Br adatom on clean Cu(111) (at an adsorbate coverage of 1.14 per square nanometre) was studied in RPBE, where its shortest bond from adsorbate Br to surface Cu equals 2.57 Å.